{"formula": "BaHSI", "sg": "R3m", "xc": "r²SCAN+rVV10", "net magnetization [μ_B/atom]": 0.00}